Simulation summary

Calculations on K2NiF4-type ZrSr₂O₄ with r²SCAN yield a net spin moment of 0.00 μB/atom. With PBEsol, we obtain for In₃AuCa₄ (Im-3m, no. 229) a net spin moment of 0.00 μB/atom. Calculations on MgCsH₃ (R-3m, no. 166) with r²SCAN+rVV10 yield a net spin moment of 0.00 μB/atom. Calculations on Hg₃SbS₄Cl (R3, no. 146) with r²SCAN+rVV10 yield a net spin moment of 0.00 μB/atom. Calculations on Ni₅Ta₃P₄ (Pm, no. 6) with r²SCAN yield a net spin moment of 0.00 μB/atom. Calculations on CuTeSCl (P2₁/c, no. 14) with r²SCAN+rVV10 yield a net spin moment of 0.00 μB/atom. With r²SCAN+rVV10, we obtain for GaCdI₃ (R-3, no. 148) a net spin moment of 0.00 μB/atom. Calculations on InSe (P3m1) with r²SCAN+rVV10 yield a net spin moment of 0.00 μB/atom. With r²SCAN, we obtain for In₄Pt₄Mg (R-3m, no. 166) a net spin moment of 0.00 μB/atom. With r²SCAN+rVV10, we obtain for BiBaTe₃ (P4/nmm, no. 129) a net spin moment of 0.00 μB/atom. Calculations on In₂ZnS₄ (P2₁/m, no. 11) with r²SCAN+rVV10 yield a net spin moment of 0.00 μB/atom. With r²SCAN+rVV10, we obtain for ordered Sr₂AsBr₀.₅Cl₀.₅ (P2/m, no. 10) a net spin moment of 0.00 μB/atom. Calculations on ordered CaIn₁.₅Al₀.₅ (P3m1, no. 156) with r²SCAN yield a net spin moment of 0.00 μB/atom. Calculations on Zr₂AsTe₂ (R-3m, no. 166) with r²SCAN+rVV10 yield a net spin moment of 0.00 μB/atom. Calculations on NiAlSi (F-43m) with r²SCAN yield a net spin moment of 0.00 μB/atom. With r²SCAN, we obtain for ZrSiS (P4/nmm) a net spin moment of 0.00 μB/atom. With r²SCAN+rVV10, we obtain for Ir₂Y₄Li₃I₆ (Pm, no. 6) a net spin moment of 0.00 μB/atom. With r²SCAN+rVV10, we obtain for Sr4Sb2O (I4mm) a net spin moment of 0.00 μB/atom. With PBE, we obtain for BeKAs (P6₃/mmc, no. 194) a net spin moment of 0.00 μB/atom. Calculations on ZnSrSb₂ (I4/mmm, no. 139) with r²SCAN+rVV10 yield a net spin moment of 0.00 μB/atom. Calculations on ordered CuTe₀.₅Se₀.₅ (P-4m2, no. 115) with r²SCAN yield a net spin moment of 0.00 μB/atom. Calculations on Be₂Pt₂K (I4/mmm, no. 139) with r²SCAN yield a net spin moment of 0.00 μB/atom. Calculations on InZn₂AgSe₄ (I-4, no. 82) with r²SCAN yield a net spin moment of 0.00 μB/atom. With r²SCAN+rVV10, we obtain for SnNa₂Cl₄ (Cmmm, no. 65) a net spin moment of 0.00 μB/atom. With r²SCAN+rVV10, we obtain for Na₅O₂ (R-3m, no. 166) a net spin moment of 0.00 μB/atom. With rev-vdW-DF2, we obtain for alpha-ZrNCl (Pmmn) a net spin moment of 0.00 μB/atom. Calculations on TiO(SO4) (Pnma) with r²SCAN yield a net spin moment of 0.00 μB/atom. With r²SCAN+rVV10, we obtain for PdBeLiBr₅ (Cm, no. 8) a net spin moment of 0.00 μB/atom. Calculations on Li₄SbBr (I4₁/a, no. 88) with r²SCAN+rVV10 yield a net spin moment of 0.00 μB/atom. Calculations on NiSrLi₃P₂ (R3m, no. 160) with r²SCAN (remark: the magnetic order is undecided) yield a net spin moment of 0.04 μB/atom. Calculations on FrLaO2 (P3121) with HSE06 yield a net spin moment of 0.00 μB/atom. With r²SCAN, we obtain for SnGa₂Ru (P4₂/mnm, no. 136) a net spin moment of 0.00 μB/atom.